Computed values

PBE+D3 run on Sb2SeTe2 (space group P1), neutral Te-on-Se antisite (6-fold site), 30-atom cell, from the pure elements (remark: doubtful: it includes the strain energy of another functional's geometry) finished: E_form = 0.37 eV
PBE run on ordered Ge0.75Si0.25(11-20) (space group P3m1), film thickness: 12.0 Å, termination: H finished: EA = 3.55 eV
PBE+D4 run on B2 potassium iodide(110), 15.4-Å-thick slab finished: ionization potential (IP) = 5.03 eV; vs observed: KI (Fm-3m): ionisation energy = 7.19 eV (photoelectric threshold)
HSE06 run on In4Sb3As (space group P-43m) (remark: doubtful: it includes the strain energy of another functional's geometry) finished: excess enthalpy over a mechanical mixture of F-43m InAs and F-43m InSb = 16.25 meV atom⁻¹
r2SCAN run on Heusler MnRh2Sn finished: calculated band-gap energy = 0.00 eV
PBE run on ZrPtSi(010) (space group Pnma), 5.9-Å-thick slab finished: surface energy γ = 2.22 J/m²
PBE+D3(BJ) run on ordered VS1.5Se0.5 (space group P3m1), Te_S defect (site 3 of 3), substitution level 1/12 finished: a-axis lattice constant = 3.198 Å, cell length c = 12.06 Å, ⟨dNN⟩ (dopant site, 3-fold coordination) = 2.670 Å, lattice volume change on a per-atom basis = 3.626 %
PBE run on hafnium dioxide, thin (100)-oriented layer, roughly 8 angstroms thick finished: ionization potential (IP) = 7.13 eV
GFN1-xTB (tight binding) run on Ge3C (space group P2/m), neutral C vacancy, 32-atom cell finished: average DOS within approximately ±0.4 eV of the Fermi level = 0.204 states/eV per atom
vdW-DF run on ordered YSc0.5In1.5AlN4 (space group Pm) finished: hole effective mass (harmonic mean over directions) = 0.702 m_0
MACE-MPA-0 (machine-learned potential) run on Pd3Ru2PtSi3 (space group Amm2) finished: formation enthalpy = -0.55 eV per atom
PBEsol run on wurtzite gallium(III) nitride, neutral V_N defect, supercell of 36 atoms, under gallium-rich conditions finished: E_form = 2.74 eV
LDA run on MgZn5O6 (space group R3) finished: formation enthalpy = -1.83 eV per atom
rSCAN run on ordered TiGe0.5Si0.5O4 (space group C2) finished: calculated largest eigenvalue gap in the neighborhood of the Fermi level = 4.514 eV, calculated gap between the highest occupied and lowest unoccupied levels = 4.514 eV
PBEsol run on α-NbPd3, neutral V_Nb defect, 36 atoms/cell finished: average outward relaxation of the first-neighbor shell around the defect = 0.003 Å, largest displacement magnitude among host-lattice atoms = 0.045 Å
PBE run on Hf2ZrTa3N6(10-10) (space group P-62m), 4.6-Å-thick slab finished: average DOS within approximately ±0.2 eV of the Fermi level = 0.729 states/eV per atom